{"compound": "triclinic Ir7 Sb1 Si10", "space_group": "#1", "system": "far configuration", "method": "LAK", "remark": "doubtful: the cells may differ in a second way, such as a distortion that only some of them made, so their differences needn't come from the stated change", "DOS within ~0.4 eV of E_F [states/eV per atom]": 0.214}
{"compound": "trigonal C1 Ga1 Nb1 Ti1", "space_group": "#164", "system": "V(C)^{0} defect (next to 6 Nb), supercell size: 32 atoms", "method": "DFT-r2SCAN", "DOS within ~0.4 eV of E_F [states/eV per atom]": 0.474}
{"compound": "trigonal Ag2 Zn7", "space_group": "#162", "system": "V(Ag)^{0} defect, supercell size: 27 atoms", "method": "BEEF-vdW", "DOS within ~0.4 eV of E_F [states/eV per atom]": 0.317}
{"compound": "Sc10Ge4N3", "space_group": "I4/mmm", "method": "DFT-PBEsol", "DOS within ~0.4 eV of E_F [states/eV per atom]": 0.588}
{"compound": "NiCu2Sb4", "space_group": "C2/m", "method": "DFT-r2SCAN", "remark": "doubtful: the cells may differ in a second way, such as a distortion that only some of them made, so their differences needn't come from the stated change", "DOS within ~0.4 eV of E_F [states/eV per atom]": 0.435}
{"compound": "Hf3Zr6N", "space_group": "Cmc21", "method": "DFT-HSE06", "DOS within ~0.4 eV of E_F [states/eV per atom]": 0.528}
{"compound": "Ir2CuZn5", "space_group": "I4/mmm", "system": "neutral Cu-on-Zn antisite (next to 4 Ir and 8 Zn), 32-atom cell", "method": "r²SCAN+SOC", "DOS within ~0.4 eV of E_F [states/eV per atom]": 0.306}
{"compound": "hexagonal Ca2 Hf1 Ir3", "space_group": "#194", "method": "TM", "DOS within ~0.4 eV of E_F [states/eV per atom]": 0.632}
{"compound": "tetragonal Ga1 Rh2 Ta1", "space_group": "#123", "system": "Rh(Ta)^{0} defect, supercell size: 32 atoms", "method": "SOGGA", "DOS within ~0.4 eV of E_F [states/eV per atom]": 0.504}
{"compound": "orthorhombic N2 P1 Zr4", "space_group": "#63", "system": "B(i)^{0} defect, supercell size: 28 atoms", "method": "DFT-PBEsol", "DOS within ~0.4 eV of E_F [states/eV per atom]": 0.429}
{"compound": "monoclinic C6 Nb1 Ti5", "space_group": "#10", "system": "O(C) defect (site 2 of 4), 1 of 24 replaced", "method": "r²SCAN-L", "DOS within ~0.4 eV of E_F [states/eV per atom]": 0.240}
{"compound": "hexagonal close-packed Rb", "system": "Rb(i)^{0} defect, supercell size: 36 atoms", "method": "DFT (LDA)", "DOS within ~0.4 eV of E_F [states/eV per atom]": 0.726}
{"compound": "trigonal Ga2 O9 Sr3 Ta1", "space_group": "#164", "system": "Si(Ga) defect, 1 of 4 replaced", "method": "DFT (LDA)", "DOS within ~0.4 eV of E_F [states/eV per atom]": 0.308}
{"compound": "cubic CrN", "system": "In(Cr) defect, 1 of 16 replaced", "method": "DFT-PBEsol", "remark": "not the ground state", "DOS within ~0.4 eV of E_F [states/eV per atom]": 0.901, "spin polarisation near the Fermi level [%]": 53.49, "max. atomic spin moment m_s [μ_B]": 1.812}
{"compound": "tetragonal Cu1 Ge1 Sr1", "space_group": "#129", "method": "HISS", "DOS within ~0.4 eV of E_F [states/eV per atom]": 0.390}
{"compound": "tetragonal N3 V4", "space_group": "#139", "method": "DFT-PBEsol", "DOS within ~0.4 eV of E_F [states/eV per atom]": 0.653}